## hydroxylated MgO(111), with 13.1 bridging OH per nm², after replacing 1.1 OH per nm² by F, 0.92 nm² cell
r²SCAN+rVV10 results
remark: from a provisional projection
mean ICOHP of the intact Mg–O back bonds before modification, for surface Mg bonded to 1 F of the added atoms: -1.42 eV
mean ICOHP of the intact Mg–O back bonds after modification, for surface Mg bonded to 1 added F: -1.43 eV

## reorganized form of the bare monoclinic ZrO₂ (001) facet after removal of 11.2 O/nm² and addition of 2 F in place of each, in-plane supercell area: 1.07 nm2
r²SCAN+rVV10 results
remark: a rebuilt layer, which a real surface needn't reach; from a provisional projection
mean ICOHP of the intact Zr–O back bonds before modification, for surface Zr bonded to 2 F of the added atoms: -4.15 eV
mean ICOHP of the intact Zr–O back bonds after modification, for surface Zr bonded to 2 added F: -4.28 eV

## initially bare tetragonal SrTiO3(001), SrO-ended, after adsorbing 14.9 HF per nm², 1.21 nm² cell
r²SCAN+rVV10 results
remark: a rebuilt layer, which a real surface needn't reach; from a provisional projection
mean ICOHP of the intact Sr–O back bonds before modification, for surface Sr bonded to 5 F of the added atoms: -0.59 eV
mean ICOHP of the intact Sr–O back bonds after modification, for surface Sr bonded to 5 added F: -0.47 eV